Calculated properties

r2SCAN gives Al4 Zn5 [No. 139] a ρλ product along the least favorable axis of 7.20 ×10⁻¹⁶ Ω m².
r²SCAN+rVV10 shifted to the HSE06 gap gives C6H2F4 [C2/c] a RI at 589 nm (vibration direction 14° from a) of 1.43, a refractive index at 589 nm for light polarized along b of 1.83 and a refractive index (589 nm, 38° from c) of 1.86.
r2SCAN gives Cs2KF3 [Immm] an electron effective mass along a of 0.44 m_e, an electron m* (∥ b) of 0.47 m_e and an electron effective mass along c of 0.48 m_e.
r2SCAN predicts that Ba2Pd6BP [R-3m] has a number of electrons in occupied 3p states per P atom of 4.0 and a band center ε_3p − EF of occupied P states of -3.68 eV.
r2SCAN gives O6 Sr2 V1 Y1 [No. 12] an energy separation between the two highest valence bands of 0.10 eV.
r2SCAN predicts that In4 Ir1 Pd1 Sr2 [No. 38] has a zz component of the Pd electric-field-gradient tensor in its principal axis system of 7.47 ×10²¹ V/m², an EFG asymmetry parameter η at the Pd site of 0.16, a Pd NQCC (absolute value) of 119 MHz and a Pd NQR frequency ν_NQR (highest line) of 35.6 MHz.
r²SCAN+rVV10 predicts that LaMg5Sb4 [P-3m1] has a Bader partial charge averaged over La sites of 1.47 e, a Bader partial charge averaged over Mg sites of 1.56 e and a Bader partial charge averaged over Sb sites of -2.31 e.
r²SCAN+U+rVV10 gives Cl4 Cr1 Cs2 [No. 139] a magnetisation μ0M of 0.22 T and a spin polarization at the Fermi level of 100 %.
r2SCAN gives La2RhGa7 [P-4m2] an ε″ (interband, 0.5 eV) of 71, an ε″ (interband, 0.75 eV) of 41, an ε″ (interband, 1 eV) of 44, an ε″ (interband, 1.25 eV) of 34, an ε″ (interband, 1.5 eV) of 34 and an ε″ (interband, 2 eV) of 32.
r2SCAN predicts that Co4 Ga1 La1 [No. 187] has an ωp of 3.90 eV, a vF,rms of 3.09 ×10⁵ m/s, a product of resistivity and mean free path of 12.2 ×10⁻¹⁶ Ω m², an ωp,min of 3.36 eV, a highest plasma frequency ωp in any direction of 4.81 eV and an electrical resistivity times electron mean free path (ρ·λ) for transport along the best axis of 10.2 ×10⁻¹⁶ Ω m².
r2SCAN gives NaAuF4 [I4/mcm] a second-order elastic constant C11 of 56.2 GPa, a second-order elastic constant C12 of 31.3 GPa, a second-order elastic constant C13 of 26.8 GPa, a second-order elastic constant C33 of 73.1 GPa, a second-order elastic constant C44 of 22.5 GPa and a second-order elastic constant C66 of 26.3 GPa.
r2SCAN predicts that Cu1 Fe1 Hf1 Sc1 [No. 99] has a dip position in the reflection spectrum of 390 nm and a dip reflectivity R_dip of 41 %.